Simulation summary

formula	system	functional	remark	binding energy (positive if bound) relative to a free N atom (Fermi level at the VBM of amorphous InGaZnO4) [eV]	binding energy (positive if bound) relative to a free N atom (Fermi level at mid-gap of amorphous InGaZnO4) [eV]
defect complex of an oxygen vacancy and an added nitrogen atom near the a-Al$_2$O$_3$/a-InGaZnO$_4$ heterointerface	1.5 angstroms inside the InGaZnO$_4$ (amorphous) from interface 1	HSE06	one site in one model; a nearby site is lower; a lower state of another sort isn't counted; a lower structure may be missing; the passivant doesn't stay bonded at the defect; the defect moves or rebonds away from this site; its depth differs with its charge; not checked against measurements	5.99	3.36